First-principles data

C10H6Se2 (P-1), fixed C10H6S2 cell / DD-r²SCANH / calculated band-gap energy: 3.88 eV
CSe2 (Pa-3), at 0.5 GPa / rVV10 / V/N: 27.8 Å^3/atom
Hf2Zr2Se7Te (Pm) / BEEF-vdW / V/N: 28.4 Å^3/atom
AlAu2Ti (P4/mmm) / r²SCAN / average DOS within approximately ±0.2 eV of the Fermi level: 0.491 states/eV per atom / average band velocity magnitude at EF: 5.959 10⁵ m/s / electron spin polarization in an energy window around EF: 19.03 % / largest atomic spin magnetic moment: 0.928 Bohr magnetons
C20F14N4 (P-1), at 3 GPa / r²SCAN+D3(BJ) / V/N: 10.5 Å^3/atom
BiGeI6Tl (P312) / PET-OMat-S+D3(BJ) (machine-learned potential) / elastic stiffness c44: 6.28 GPa / VRH Poisson's ratio: 0.378 / longitudinal wave velocity of the polycrystalline aggregate: 1.988 km/s / transverse acoustic velocity vT in polycrystalline form: 0.881 km/s / Debye temperature (elastic): 84.84 K
Hg3Se2Te (P31m) / GGA-PBEsol / V/N: 30.8 Å^3/atom
CdN2Ti (I-42d), fixed ZnTiN2 cell / GGA-PBEsol / elastic stiffness c33: 308.5 GPa / elastic stiffness c44: 34.45 GPa / VRH Poisson's ratio: 0.459 / longitudinal wave velocity of the polycrystalline aggregate: 6.825 km/s / transverse acoustic velocity vT in polycrystalline form: 1.870 km/s / Debye temperature (elastic): 279.0 K
PtRu2W (Amm2) / revTPSS / V/N: 14.3 Å^3/atom
monoclinic sodium antimony disulfide (C2/c), relaxed from C2/c / SevenNet-0 (machine-learned potential) / relative energy E_rel (reference: C2/m structure): -15.00 meV/atom
FeCoNi2 (I4/mmm), -2.4% biaxial strain in the (001) plane / r²SCAN / V/N: 10.6 Å^3/atom
Cd6S3SeTe2 (Cm) / GGA-PBEsol / V/N: 28.3 Å^3/atom
BeCd5S3Te3 (Cm) / mTASK / effective mass of electrons: 0.21 m_e
MgNi2O3 (Immm) / GGA-PBEsol (remark: not the ground state) / V/N: 9.0 Å^3/atom
Ag4Al (R-3m) / MACE-MPA-0 (machine-learned potential) / Voigt–Reuss–Hill shear modulus: 25.27 GPa / VRH Young's modulus: 68.48 GPa / elastic stiffness c11: 117.2 GPa / elastic stiffness c12: 63.79 GPa / elastic stiffness c13: 52.51 GPa / elastic stiffness c33: 136.1 GPa
CoGeMnRh (F-43m) / LDA (remark: without LO-TO splitting) / top zone-centre optical mode: 259 cm⁻¹